DFT results

Ru(0001) with 1 ML of H in fcc sites, surface Ru atom (bonded to 2 H and 9 Ru; level with the adsorbate-free surface's top heavy atom; one of 3 alike) beside reacted 1,3-dimethylimidazol-2-ylidene (turned into C5H9N2 (with H from the slab, with no bond to the surface)), 0.99 nm⁻² coverage
functional: r2SCAN+rVV10
remark: other products may be lower
bond length Ru-H: 1.88 Å
shortest bond length Ru-Ru: 2.59 Å
longest bond length Ru-Ru: 2.72 Å